First-principles data

At the RPBE level, Bi/Fe(100) (single adatom) shows a shortest interatomic distance to Fe at the top of the lowest hopping barrier of 2.64 Å, a perpendicular height at the transition state for the most favourable hop, referenced to the clean surface's highest atom of 2.29 Å, a net atomic charge from Bader analysis at the saddle of the easiest hop of -0.21 e and an absolute value of the Hirshfeld-projected spin moment on the adatom, easiest-hop TS of 0.29 Bohr magnetons.